## Rb2SSe2 [Cmc2_1]
GGA-PBEsol results
compression modulus: 14 GPa

## Cu2Sr2SSeF2 [P4mm], substitutional magnesium impurity at the copper site (Mg_Cu), substituted fraction x = 1/8
r²SCAN results
cell parameter a: 4.038 Å
lattice parameter c: 8.960 Å
mean dopant-site bond length (CN = 8): 2.857 Å
relative change in volume per atom: 4.555 %

## ordered Ga0.75Al0.25As [R3m]
LDA results
calculated maximum gap around the Fermi energy: 0.465 eV
calculated E_LUMO − E_HOMO: 0.465 eV
experiment: Ga0.75Al0.25As (alloy, F-43m): band gap = 1.81 eV (film, 300 K, direct, reflectivity)

## Pt3Ag2 [R-3m], (10-11) surface, 4.8 Å film
HSE results
calculated energy band gap: 0.00 eV

## CaGe2O5 [Pbam], K substituting for Ca, 1 in 4
r²SCAN results
substitution energy: 6.36 eV

## ordered SnZnTe1.75Se0.25 [Cm]
rev-vdW-DF2 results
refractive index n (λ = 193 nm): 1.175
extinction coefficient at 193 nm: 2.125

## AuCaSr2 [Pnma]
r2SCAN+D3(BJ) results
density of electronic states g(E) within roughly 0.4 eV on either side of the Fermi level: 0.881 states/eV per atom

## CuGeAsTe [R3m], neutral arsenic self-interstitial (As_i), 28-atom cell, chemical potentials of the pure elements
HSE results
remark: doubtful: it includes the strain energy of another functional's geometry
defect formation enthalpy ΔH_f: 2.19 eV

## Be5Zn5S8Te2 [Cm], neutral Te interstitial, 40-atom cell
DD-r2SCANH results
calculated maximum gap around the Fermi energy: 2.175 eV
calculated E_LUMO − E_HOMO: 2.175 eV

## CuCaO2 [Cmmm], neutral copper-site vacancy (V_Cu) (4-fold site), 32-atom cell, chemical potentials of the pure elements
r2SCAN+D4 results
defect formation enthalpy ΔH_f: -0.01 eV

## Pt5Ca2P2 [P4/mmm]
GGA-PBEsol results
density of electronic states g(E) within roughly 0.4 eV on either side of the Fermi level: 0.318 states/eV per atom

## Hf3VS4Se4 [Pm], sheet, 2 layers
rVV10 results
work function Φ: 5.84 eV

## benitoite-type BaSi4O9, substitutional nickel impurity at the silicon site (Ni_Si) (6-fold site), substituted fraction x = 1/8
r2SCAN+rVV10 results
substitution energy: 7.12 eV

## ordered Sn0.4Ge0.6S0.2Te0.8 [Cm]
mBJ results
average electron effective mass: 0.27 mₑ

## Mn2Cr2V7Ta [I4mm]
PBEsol+DMFT results
long-time d-shell moment in the paramagnet (maximum over sites): 0.223 μ_B
largest instantaneous d-electron local moment: 1.938 μ_B
mass enhancement m*/m: 1.247

## Pu2Ni2Sn [P4/mbm]
r²SCAN results
remark: not the ground state
magnetic moment per atom: 2.04 Bohr magnetons per atom